DFT results

r²SCAN run on BaSr7Ti8O24 in Pm-3m, Na substituting for Sr (site 3 of 3), 1 in 7 (remark: doubtful: a reported test of magnetic order or of stability may not show what is said of it) finished: mean distance from the doped site to its 12 nearest neighbours = 2.787 Å
GGA-PBEsol run on BaTiO3 in C2221, Hf_Ba center (site 1 of 2), 1 in 6 (remark: doubtful: the result may have an error that comes from the set-up or the analysis) finished: mean distance from the doped site to its 12 nearest neighbours = 2.684 Å
r²SCAN run on VPt9Pd2 in P4/mmm, Cr_V center, 1 in 4 (remark: doubtful: the cells may be in different spin or electronic states, so their differences needn't come from the stated change) finished: mean distance from the doped site to its 12 nearest neighbours = 2.748 Å, change in volume per atom = 0.221 %
r²SCAN run on Fe4RhNi3 in Pmma, Ir substituting for Rh, 1 in 4 (remark: doubtful: the cells may differ in a second way, such as a distortion that only some of them made, so their differences needn't come from the stated change) finished: mean distance from the doped site to its 12 nearest neighbours = 2.576 Å
r²SCAN run on Ni3In in Pm-3m, Mn substituting for Ni, 16.7% Mn finished: mean distance from the doped site to its 12 nearest neighbours = 2.658 Å, change in volume per atom = 4.335 %
r²SCAN run on L12 Ag3In, Ni_Ag center, 8.33% Ni finished: mean distance from the doped site to its 12 nearest neighbours = 2.889 Å, change in volume per atom = -2.629 %
GGA-PBEsol run on PdTl2F6 in Fm-3m, Ge_Tl center, 1 in 8 (remark: doubtful: the result may have an error that comes from the set-up or the analysis) finished: mean distance from the doped site to its 12 nearest neighbours = 2.885 Å
GGA-PBEsol run on body-centered tetragonal In, Pt_In center, 1 in 32 (remark: doubtful: the cells may differ in a second way, such as a distortion that only some of them made, so their differences needn't come from the stated change) finished: mean distance from the doped site to its 12 nearest neighbours = 3.310 Å
r²SCAN run on Au2Cu in I4/mmm, Pd substituting for Au, 1 in 18 finished: mean distance from the doped site to its 12 nearest neighbours = 2.810 Å, change in volume per atom = -0.661 %
GGA-PBEsol run on Mn in I-43m, Cd_Mn center (site 3 of 4), 1 in 29 (remark: doubtful: the cells may be in different spin or electronic states, so their differences needn't come from the stated change) finished: mean distance from the doped site to its 12 nearest neighbours = 2.600 Å, change in volume per atom = 3.682 %
r²SCAN run on Au5Sn in R32, In substituting for Au (next to 10 Au and 2 Sn), 1 in 20 finished: mean distance from the doped site to its 12 nearest neighbours = 2.995 Å, change in volume per atom = 1.270 %
HSE run on BaHf2O5 in C2/m, Pb_Ba center (12-fold site), 1 in 6 (remark: doubtful: the result may have an error that comes from the set-up or the analysis) finished: mean distance from the doped site to its 12 nearest neighbours = 2.993 Å
HSE run on Ba3W2O9 in R-3c, Ca_Ba center, 1 in 6 (remark: doubtful: the result may have an error that comes from the set-up or the analysis) finished: mean distance from the doped site to its 12 nearest neighbours = 2.895 Å
r²SCAN run on Au3Ag12Cu in P4/mmm, Pb_Ag center (site 1 of 5), 1 in 24 finished: mean distance from the doped site to its 12 nearest neighbours = 2.919 Å, change in volume per atom = 1.737 %
GGA-PBEsol run on NaMoTl2F6 in Fm-3m, Ge substituting for Tl, 1 in 8 (remark: doubtful: the cells may differ in a second way, such as a distortion that only some of them made, so their differences needn't come from the stated change) finished: mean distance from the doped site to its 12 nearest neighbours = 2.908 Å
GGA-PBEsol run on Ti3Sn in Pm-3m, Ce_Ti center, 1 in 24 finished: mean distance from the doped site to its 12 nearest neighbours = 2.968 Å, change in volume per atom = 1.448 %